| Formula | Space group | System | Functional | Remark | Result |
|---|---|---|---|---|---|
| the third intermediate in the aqueous oxidation of the Ge-Si bond of Ge(OH)2F-SiH3 (a cluster model of SiGe) by H2O2 | - | 3 further explicit waters, etchant at 1 mol/L, multistep oxidation; at this point: with the bond broken and nothing in its place | B3LYP-D4/C-PCM | - | Ge–Si distance to the leaving group 5.449 Å |
| amorphous InGaZnO_x (In/Ga/Zn molar ratio 1/1/2) | - | In atom (neighbours O at 2.15, 2.20, 2.20, 2.21, 2.22 and 2.54 Å; nearest metal Zn at 3.08 Å), quenched structure 6, no defects | DFT-r2SCAN | not checked against measurements; a learned potential made the glass | ΔE$_{B}$(In 1s, initial state) with respect to the pristine-film In average 0.20 eV |
| bare InP(110) | - | N atom (in C6H18HfN3; bonded to 2 C and Hf, and to In of the surface) of the adsorbed product of the step Hf(NMe2)4 → Hf(NMe2)3* + NMe2*, coverage 0.68 per nm² | r2SCAN+rVV10 | the product may have lower forms | length of the N–C bond 1.48 Å; length of the N–Hf bond 2.18 Å; length of the N-In bond to the substrate 2.39 Å; z − z(top heavy atom of the adsorbate-free surface) 1.7 Å |
| Ru(EtCp)(dmpd) adsorbed on Ru(0001) precovered with 1.3 dmpd per nm² | - | 1.59 nm² cell, dmpd: 2,4-dimethylpentadienyl | rev-vdW-DF2 | this method missed its lab check on clean surfaces | chemisorption or physisorption energy (negative if bound) -1.17 eV |
| amorphous InGaZnO_x (In/Ga/Zn molar ratio 2/1/1) | - | In atom (neighbours O at 2.08, 2.14, 2.19, 2.19, 2.22 and 2.38 Å; nearest metal Zn at 3.18 Å), quenched structure 1, no defects | LAK ΔSCF on r2SCAN geometries | not checked against measurements; a learned potential made the glass | ΔBE(In 3d) relative to the In mean in the defect-free film -0.25 eV |
| N dopant at the O site of amorphous In-Ga-O with cation ratio In:Ga = 2:1 | - | charge 0, with N bonded to Ga at 1.91 Å, Ga at 1.92 Å, In at 2.09 Å, In at 2.27 Å | DFT-r2SCAN | a learned potential made the glass | net Bader charge of that nitrogen atom -1.30 e |
| amorphous SiBCN network in which 8% of the atoms are hydrogen (simulation cell Si$_{28}$B$_{24}$N$_{54}$C$_{8}$H$_{10}$) | - | one CO2 molecule, at the bottleneck of one simulation cell, in a ring of 7 Si, 4 B, 1 C and 10 N atoms, centered 2.17 Å from the nearest atom of the unperturbed glass, shortest contact O–H 2.05 Å | r2SCAN+rVV10 | the glass is a bond-switching model; for the intact gas, which may also react with the glass | jump distance 2.7 Å; greatest start-to-end displacement of an atom of the glass matrix in the activated hop 1.0 Å; single-hop migration barrier from the shallower site (coarser settings) 0.23 eV; single-hop migration barrier from the deeper site (coarser settings) 1.24 eV |
| gaseous triplet RuH(N(SiH3)2)(tmm)(CO)2 | - | tmm: trimethylenemethane | ωB97X-D3(BJ) | a species has a lower, rearranged form; a species is a high-lying triplet, not what would really form | electric dipole magnitude 3.62 D |
| gaseous Si(CH2SiMe3)F3 | - | name: trifluoro(trimethylsilylmethyl)silane | ωB97X-D3(BJ) | - | Si(center)–C(ligand) distance 1.817 Å; Si(center)–F(ligand) distance 1.587 Å; smallest C-Si-F angle (at the central atom) 112 degrees; largest C-Si-F angle (at the central atom) 113 degrees; smallest F-Si-F angle (at the central atom) 106 degrees; largest F-Si-F angle (at the central atom) 107 degrees |
| NiPdP | P-62m | r2SCAN structure | DFT-PBEsol | - | ⟨v$_{F}$⟩ 3.72 ×10⁵ m/s |
| β-Ga2O3 | C2/m | C on O's site next to C on O's site, charge +2, on the O site with 3 Ga at 1.84 to 1.94 Å, atom: Ga with 3 O at 1.80 to 1.85 Å and 1 C at 2.01 Å, 2.0 Å from the defect | DFT-r2SCAN | leaves out electrons in basins with no nucleus | QTAIM atomic charge of Ga in the ground state 1.81 e; change in Ga Bader charge relative to the perfect crystal -0.10 e |
| gas-phase reaction InMe2(NEt2) → InMe2(NHEt) + C2H4 | - | - | ωB97M-V//PBE0-D3(BJ) | not checked against measurements | single-step barrier height in enthalpy at 298 K 259.1 kJ mol⁻¹; Δ‡G (one step, 298 K, 1 bar) 260 kJ mol⁻¹; Δ‡G (one step, 500 K, 1 bar) 259 kJ mol⁻¹; Δ‡G (one step, 700 K, 1 bar) 258 kJ mol⁻¹ |
| cubic zinc sulfide (ZnS) | F$\bar{4}$3m, no. 216 | (111) coherent twin boundary, twinned by rotation, polarity preserved | PBEsol on r2SCAN geometries | - | electron potential-energy step across the fault, towards the cation face 0.008 eV |
| the gas-phase dissociative electron attachment e⁻ + ScCl → Sc + Cl⁻ | - | - | ωB97M-V//ωB97X-D3(BJ) | not checked against measurements; a ground state's spin is unsure; spin-contaminated | 0 K thermochemical limit for the reaction 0.93 eV |
| gas-phase dissociative attachment (e + TaF$_{5}$(C$_{2}$H$_{4}$) → C$_{2}$H$_{4}$ + TaF$_{5}$⁻) | - | - | B2GP-PLYP-D3(BJ)//ωB97X-D3(BJ) | not checked against measurements | 0 K thermochemical limit for the reaction -0.63 eV |
| reduced-density amorphous InGaZnO$_{4}$ (ρ = 4.75 g cm⁻³) | - | O atom (neighbours Ga at 1.92 Å (which has 4 O), In at 2.19 Å (5 O), In at 2.23 Å (5 O), Zn at 2.23 Å (4 O); 3.85 Å from the defect) at an O vacancy (charge 0; the missing O was bonded to 2 Ga and 1 Zn; nearest metals Ga at 2.1 Å, Ga at 2.4 Å, Zn at 2.6 Å, In at 3.6 Å and In at 3.6 Å) | LAK on r2SCAN geometries | such values missed their lab check; a learned potential made the glass | ¹⁷O quadrupolar coupling constant C_Q 3.52 MHz; η (EFG) 0.55 |
| reaction WCl$_{2}$* + H* → WCl* + HCl* on Si-terminated tetragonal WSi$_{2}$(112) | - | - | harmonic transition-state theory on r2SCAN+rVV10//rev-vdW-DF2 | the same calculation in rev-vdW-DF2 missed its lab check on barriers | log10 of the forward rate constant in s⁻¹ at 200 °C, per site at unit coverages -6.8; log10 of the forward rate constant in s⁻¹ at 300 °C, per site at unit coverages -3.3; log10 of the forward rate constant in s⁻¹ at 400 °C, per site at unit coverages -0.8; log10 of the backward rate constant in site⁻¹ s⁻¹ at 300 °C and unit coverages 9.7 |
| F_O in amorphous In-Ga-Zn-O (In:Ga:Zn = 1:2:1) | - | site-averaged value | DFT-HSE06 | a learned potential made the glass; not checked against measurements; the sites that gave a value needn't be typical | ΔE$_{rxn}$ of O vacancy filling (½F$_{2}$ reference, charge 0 → +1, E$_{F}$ = E$_{C}$, negative when favored) -4.31 eV; ΔE$_{rxn}$ of O vacancy filling (½F$_{2}$ reference, charge +2 → +1, E$_{F}$ = E$_{C}$, negative when favored) -4.65 eV |
| diamond-cubic germanium | Fd$\bar{3}$m, no. 227 | substitutional Ag atom | DFT-r2SCAN | - | distance between Ag and its nearest neighbor Ge in the -2 charge state 2.41 Å; Δr(Ag) from the lattice site, q = -2 0.04 Å |
| ceria (CeO$_{2}$) | - | H interstitial | DFT-r2SCAN | - | Bader charge on H for defect charge state q = +1 0.53 e; Bader charge on H for defect charge state q = -1 -0.36 e |
| CuAu-ordered GaAlAs$_{2}$ | P$\bar{4}$m2, no. 115 | substitutional Y impurity at the Al site, alloy with ordered site occupancies | DFT-r2SCAN | - | Bader charge on Y for defect charge state q = 0 1.79 e |
| silicon (100) surface in the 2×1 reconstruction with one hydrogen atom at each end of every dimer | - | etch step F2(g) → F (on a further Si) + F (on the site's own Sn and its neighbour Si), with the surface's Sn-Si parted (the first reaction of F2 near the Sn-Si back bond of (*Si)2(*SiH)SnH; Sn in place of the reacting Si atom), in-plane cell area of 1.18 nm² | rev-vdW-DF2//r2SCAN+rVV10 | not checked against measurements | E$_{rxn}$ (product minus isolated reactants) -5.89 eV |
| dehydrated amorphous SiO$_{2}$ with strained, exposed Si sites and 1.4 free OH/nm² | - | C atom (bonded to 3 H and C) of intact adsorbed butanal, at a coverage of 0.69/nm² | r2SCAN ΔSCF on r2SCAN+rVV10 geometries | its lab check passed, but had no case like this; one small patch, and a learned potential made the glass; the surface is metastable, as it has a lower form; at best metastable, as a reacted form is lower | carbon 1s ionisation energy referred to the adsorbate-free surface's vacuum level after calibration against a single measured line 291.16 eV |
| amorphous In-Ga-Zn oxide (In:Ga:Zn = 10:1:1) | - | O atom (bonded to 2 In and 1 Ga; 2.21 Å from the defect) at interstitial H (charge +1; as a hydroxyl; nearest metals In at 2.6 Å, In at 2.6 Å, Ga at 2.7 Å, In at 3.1 Å and Zn at 3.2 Å) | DFT-r2SCAN | such values missed their lab check; a learned potential made the glass | ¹⁷O quadrupolar coupling constant C_Q 3.67 MHz; η (EFG) 0.59 |